First-principles data

When C<sub>6</sub>H<sub>10</sub>O<sub>6</sub> (space group C2, monoclinic) (at 6 GPa) is calculated with rVV10, the directional harmonic mean hole mass ⟨1/m<sub>h</sub>*⟩⁻¹ is 1.867 m_e.

When LiAgAl<sub>2</sub>Se<sub>4</sub> (space group I-4, tetragonal) (on the lattice of LiAgGa2Se4) is calculated with r2SCAN, the C33 is 60.80 GPa, the C44 is 27.48 GPa, the Poisson's ratio from the Hill-averaged bulk and shear moduli is 0.316, the polycrystalline longitudinal sound velocity is 4.171 km/s, the transverse sound velocity v<sub>t</sub> of the polycrystalline aggregate is 2.162 km/s and the Θ<sub>D</sub> (elastic) is 249.4 K.

We ran LDA on Ta<sub>7</sub>Ni (space group I4/mmm, tetragonal) (on the lattice of V7Ni) and found that its DOS near E<sub>F</sub> (about ±0.2 eV) is 0.591 states/eV per atom.

We ran HSE06 on SrPtTeO<sub>6</sub> (space group P312, trigonal) and found that its volume is 14.2 Å^3/atom.

We ran PET-MAD-S 1.6 (machine-learned potential) on Al<sub>5</sub>GaN<sub>5</sub>As (space group P1, triclinic) (+2.4% biaxial strain in the (001) plane, other dimensions held) and found that its energy relative to the unstrained structure is 17.31 meV/atom and its average in-plane stress (tensile positive) is 9.060 GPa.

When Zr<sub>2</sub>WSi<sub>2</sub> (space group P4/mbm, tetragonal) (+2.4% biaxial strain in the (001) plane) is calculated with LDA (remark: doubtful), the n at 589 nm is 3.720.

We ran PBEsol on TiIrGe (space group P-6m2) and found that its DOS near E<sub>F</sub> (about ±0.2 eV) is 0.651 states/eV per atom, its mean Fermi speed is 4.318 10⁵ m/s, its VRH shear modulus G is 84.31 GPa, its VRH Young's modulus is 223.4 GPa, its C11 is 389.9 GPa and its C12 is 236.7 GPa.

When CsFeO<sub>2</sub> (space group Fd-3m, cubic) is calculated with HSE06 (remark: not the ground state), the net spin moment is 1.25 μ_B/atom.

We ran HSE06 on PbCO<sub>3</sub> (space group Pmmn, orthorhombic) (at 8 GPa) and found that its calculated direct band gap is 5.458 eV. When PbCO3 (Pnma) at ambient pressure is measured, the band gap is 4.4 eV.

We ran OFR2 on VPd5Te (space group P4/mmm) (+1.5% uniaxial strain along [001]) and found that its DOS near E<sub>F</sub> (about ±0.4 eV) is 0.794 states/eV per atom and its maximum site-projected spin moment is 1.660 μ_B.

We ran HSE06 on NaCoRhF<sub>6</sub> (space group P312, trigonal) and found that its reflectance R at λ = 589 nm is 4.794 %, its n at 589 nm is 1.561, its k (589 nm) is 0.000, its n at 193 nm is 1.677 and its k (193 nm) is 0.055.

When Rb<sub>3</sub>CoH<sub>6</sub> (space group Fm-3m, cubic) (-1.2% biaxial strain in the (111) plane) is calculated with TASK, the effective mass of electrons is 0.84 m_e.